First-principles data

Compound, Space group, Case, Method, E_vac − EF [eV]
orthorhombic NdMgSb2, #57, (0 1 0)-oriented surface, r2SCAN+rVV10, 4.08
trigonal Y3NiRh2, #164, "(10-14)-oriented surface, ISPIN = 1", r²SCAN, 3.06
hexagonal ScHf3B8, #191, (20-21)-oriented surface, r²SCAN, 4.09
monoclinic Sc3AsSe2, #15, (1 0 -1)-oriented surface, r²SCAN, 3.13
hexagonal CaCu2Si, #194, (10-13)-oriented surface, r²SCAN, 3.67
trigonal MgZr2N3, #164, (01-13)-oriented surface, r²SCAN, 2.93
rhombohedral ZrNbN2, #166, (10-14)-oriented surface, r²SCAN, 2.44
orthorhombic Rh5Si3, #55, (0 1 0)-oriented surface, PBEsol, 4.40
orthorhombic Sc4SbS2, #63, (1 3 0)-oriented surface, r²SCAN, 3.34
tetragonal ScNi2B2C, #139, "(1 1 0)-oriented surface, ISPIN = 1", r²SCAN, 4.03
orthorhombic LaPtSi2, #63, (0 0 1)-oriented surface, r²SCAN, 3.82
orthorhombic NbNiOs, #62, "(2 1 0)-oriented surface, ISPIN = 1", r²SCAN, 4.81